Calculated properties

Task: estimate the r2SCAN with spin–orbit coupling result for hole transport in IrScGe in Pnma, No. 62 (remark: The undoped crystal's own electrons and holes change the coefficient by 10 μV/K or more up to 10²¹ per cm³ at 300 K, up to 10²¹ at 600 K and up to 10²¹ at 900 K, and the second set's often at heavier doping and lower temperature too. Those values, of which some even have their sign reversed, hang on the overlap, and on giving electrons and holes the same relaxation time. HSE06 gives these bands no gap).
Answer: Seebeck coefficient (1e+18 cm⁻³ doping, 900 K) -5 μV/K, Seebeck coefficient (1e+19 cm⁻³ doping, 900 K) -5 μV/K, Seebeck coefficient (1e+20 cm⁻³ doping, 900 K) -4 μV/K and Seebeck coefficient (1e+21 cm⁻³ doping, 900 K) 11 μV/K

Q: What does r2SCAN with spin–orbit coupling give for hole transport in LiRbBr2 in Cmcm, No. 63?
A: The Seebeck coefficient (1e+18 cm⁻³ doping, 900 K) is 770 μV/K, the Seebeck coefficient (1e+19 cm⁻³ doping, 900 K) is 572 μV/K, the Seebeck coefficient (1e+20 cm⁻³ doping, 900 K) is 373 μV/K and the Seebeck coefficient (1e+21 cm⁻³ doping, 900 K) is 175 μV/K.

Task: estimate the HSE06 with spin–orbit coupling result for conduction-band electrons in In2ZnTe4 in P-42m, No. 111.
Answer: Seebeck coefficient (1e+18 cm⁻³ doping, 900 K) -560 μV/K, Seebeck coefficient (1e+19 cm⁻³ doping, 900 K) -364 μV/K and Seebeck coefficient (1e+20 cm⁻³ doping, 900 K) -183 μV/K

Q: What does HSE06 give for hole transport in CsK2HoP2O8 in P-3m1, No. 164 (remark: The holes are so heavy that they may hop rather than move in bands, which the calculation assumes)?
A: The Seebeck coefficient (1e+18 cm⁻³ doping, 900 K) is 866 μV/K, the Seebeck coefficient (1e+19 cm⁻³ doping, 900 K) is 668 μV/K, the Seebeck coefficient (1e+20 cm⁻³ doping, 900 K) is 469 μV/K and the Seebeck coefficient (1e+21 cm⁻³ doping, 900 K) is 270 μV/K.

Q: What does r2SCAN with spin–orbit coupling give for hole transport in SnCaBa2Se4 in P2/m, No. 10?
A: The Seebeck coefficient (1e+18 cm⁻³ doping, 900 K) is 734 μV/K, the Seebeck coefficient (1e+19 cm⁻³ doping, 900 K) is 536 μV/K, the Seebeck coefficient (1e+20 cm⁻³ doping, 900 K) is 340 μV/K and the Seebeck coefficient (1e+21 cm⁻³ doping, 900 K) is 151 μV/K.

Q: What does HSE06 with spin–orbit coupling give for electrons in tetragonal SrZrO3 in I4/mcm?
A: The Seebeck coefficient (1e+18 cm⁻³ doping, 900 K) is -700 μV/K, the Seebeck coefficient (1e+19 cm⁻³ doping, 900 K) is -502 μV/K, the Seebeck coefficient (1e+20 cm⁻³ doping, 900 K) is -307 μV/K and the Seebeck coefficient (1e+21 cm⁻³ doping, 900 K) is -134 μV/K.

Task: estimate the HSE06 result for hole transport in double perovskite NbHoBa2O6.
Answer: Seebeck coefficient (1e+18 cm⁻³ doping, 900 K) 851 μV/K, Seebeck coefficient (1e+19 cm⁻³ doping, 900 K) 653 μV/K, Seebeck coefficient (1e+20 cm⁻³ doping, 900 K) 455 μV/K and Seebeck coefficient (1e+21 cm⁻³ doping, 900 K) 257 μV/K

Task: estimate the HSE06 with spin–orbit coupling result for holes in In2S5 in Cc.
Answer: Seebeck coefficient (1e+18 cm⁻³ doping, 900 K) 749 μV/K, Seebeck coefficient (1e+19 cm⁻³ doping, 900 K) 550 μV/K, Seebeck coefficient (1e+20 cm⁻³ doping, 900 K) 352 μV/K and Seebeck coefficient (1e+21 cm⁻³ doping, 900 K) 154 μV/K

Q: What does HSE06 with spin–orbit coupling give for conduction-band electrons in reedmergnerite (NaSi3BO8)?
A: The Seebeck coefficient (1e+18 cm⁻³ doping, 900 K) is -549 μV/K, the Seebeck coefficient (1e+19 cm⁻³ doping, 900 K) is -352 μV/K and the Seebeck coefficient (1e+20 cm⁻³ doping, 900 K) is -168 μV/K.

Task: estimate the r2SCAN with spin–orbit coupling result for hole transport in Cu2GeO3 in Imm2, No. 44 (remark: The undoped crystal's own electrons and holes change the coefficient by 10 μV/K or more up to 10²⁰ per cm³ at 300 K, up to 10²¹ at 600 K and up to 10²¹ at 900 K, and the second set's often at heavier doping and lower temperature too. Those values, of which some even have their sign reversed, hang on the gap, and on giving electrons and holes the same relaxation time. r2SCAN can close a real gap. HSE06 gives these bands a gap of 1.30 eV).
Answer: Seebeck coefficient (1e+18 cm⁻³ doping, 900 K) -92 μV/K, Seebeck coefficient (1e+19 cm⁻³ doping, 900 K) -91 μV/K, Seebeck coefficient (1e+20 cm⁻³ doping, 900 K) -77 μV/K and Seebeck coefficient (1e+21 cm⁻³ doping, 900 K) 84 μV/K

Q: What does HSE06 with spin–orbit coupling give for holes in Sr2WN3 in P-1?
A: The Seebeck coefficient (1e+18 cm⁻³ doping, 900 K) is 774 μV/K, the Seebeck coefficient (1e+19 cm⁻³ doping, 900 K) is 578 μV/K, the Seebeck coefficient (1e+20 cm⁻³ doping, 900 K) is 379 μV/K and the Seebeck coefficient (1e+21 cm⁻³ doping, 900 K) is 174 μV/K.

Q: What does r2SCAN with spin–orbit coupling give for conduction-band electrons in GaMgLa in P-62m, No. 189 (remark: The undoped crystal's own electrons and holes change the coefficient by 10 μV/K or more up to 10²¹ per cm³ at 300 K, up to 10²¹ at 600 K and up to 10²¹ at 900 K, and the second set's often at heavier doping and lower temperature too. Those values hang on the overlap, and on giving electrons and holes the same relaxation time. r2SCAN can close a real gap. HSE06 gives these bands no gap)?
A: The Seebeck coefficient (1e+18 cm⁻³ doping, 900 K) is -9 μV/K, the Seebeck coefficient (1e+19 cm⁻³ doping, 900 K) is -10 μV/K, the Seebeck coefficient (1e+20 cm⁻³ doping, 900 K) is -17 μV/K and the Seebeck coefficient (1e+21 cm⁻³ doping, 900 K) is -60 μV/K.

Task: estimate the r2SCAN with spin–orbit coupling result for hole transport in TaSr2N3 in C2/c, No. 15.
Answer: Seebeck coefficient (1e+18 cm⁻³ doping, 900 K) 793 μV/K, Seebeck coefficient (1e+19 cm⁻³ doping, 900 K) 595 μV/K, Seebeck coefficient (1e+20 cm⁻³ doping, 900 K) 397 μV/K and Seebeck coefficient (1e+21 cm⁻³ doping, 900 K) 201 μV/K

Q: What does r2SCAN with spin–orbit coupling give for hole transport in Ga2Ge2O7 in P21/c, No. 14?
A: The Seebeck coefficient (1e+18 cm⁻³ doping, 900 K) is 868 μV/K, the Seebeck coefficient (1e+19 cm⁻³ doping, 900 K) is 670 μV/K, the Seebeck coefficient (1e+20 cm⁻³ doping, 900 K) is 471 μV/K and the Seebeck coefficient (1e+21 cm⁻³ doping, 900 K) is 272 μV/K.

Q: What does r2SCAN with spin–orbit coupling give for electrons in HfSnSi2O7 in C2?
A: The Seebeck coefficient (1e+18 cm⁻³ doping, 900 K) is -686 μV/K, the Seebeck coefficient (1e+19 cm⁻³ doping, 900 K) is -488 μV/K, the Seebeck coefficient (1e+20 cm⁻³ doping, 900 K) is -293 μV/K and the Seebeck coefficient (1e+21 cm⁻³ doping, 900 K) is -118 μV/K.

Q: What does HSE06 with spin–orbit coupling give for conduction-band electrons in Y2BaO4 in Cmcm, No. 63?
A: The Seebeck coefficient (1e+18 cm⁻³ doping, 900 K) is -580 μV/K, the Seebeck coefficient (1e+19 cm⁻³ doping, 900 K) is -382 μV/K and the Seebeck coefficient (1e+20 cm⁻³ doping, 900 K) is -194 μV/K.